Computed values

r2SCAN gives TaFe2B2 (P4/mbm) a magnetization M of 0.00 μB per atom.

r2SCAN gives NaTaO3 (R3c) a magnetization M of 0.00 μB per atom.

r2SCAN gives the (211) surface plane of YPd$_2$O$_4$ (I4$_1$/a, no. 88) a surface formation energy of 1.48 J/m^2.

G0W0 with the Bethe-Salpeter equation (from r²SCAN) predicts that Mg$_5$ZnO$_6$ (C2/m, no. 12) has a lowest direct excitonic transition energy from G₀W₀ and the Bethe–Salpeter equation of 6.57 eV and a theoretical binding energy of the exciton associated with the optical gap of 0.65 eV.

r²SCAN+rVV10 predicts that Ca$_5$Sb$_2$Te$_2$ (C2/m, no. 12) has a modulus of rigidity (G) of 17 GPa and an E of 42 GPa.

r²SCAN+rVV10 predicts that Cu$_2$BeSnTe$_4$ (Pmn2$_1$, no. 31) has a formation energy of -0.21 eV atom⁻¹.

r2SCAN predicts that Sm3GaS6 (Cmc21) has a bulk modulus K of 67 GPa.

r2SCAN predicts that UCoSn (P-62m, no. 189) has a volume of 19.6 Å³ per atom.

r2SCAN predicts that the (111) surface of NaTl (Fd-3m) has a surface formation energy of 0.31 J/m^2.

HSE06 gives CdSiAsP (I2$_1$2$_1$2$_1$, no. 24) a magnetization M of 0.00 μB per atom.

HSEsol predicts that pyrochlore Y$_2$Ti$_2$O$_7$ has a theoretical direct band gap of 4.57 eV, a crystal density of 5.13 g/cm^3 and a ΔE vs. competing phases of -17 meV atom⁻¹. Measurements on it find a density of 5.03 g/cm³ (pyrochlore, directly measured density).

r2SCAN predicts that AgMg$_2$AlS$_4$ (I-42m, no. 121) has a formation energy of -1.29 eV atom⁻¹.

r2SCAN gives the (211) surface plane of PdPt$_8$ (I4/mmm, no. 139) a surface formation energy of 1.90 J/m^2.

r²SCAN+rVV10 predicts that the (20-1) surface plane of La$_3$Ni$_4$Ga$_7$ (C2/m, no. 12) (spin-restricted) (remark: perhaps lowered by a distortion) has a surface formation energy of 1.19 J/m^2.

r²SCANh gives Ba$_{24}$RhSn$_7$O$_{40}$ (I-4, no. 82) (remark: the magnetic order is undecided) a magnetization M of 0.01 μB per atom.

HSE06 gives Si$_2$Se (Pmmn, no. 59) a theoretical direct band gap of 0.24 eV and a theoretical band gap including spin-orbit coupling of 0.23 eV.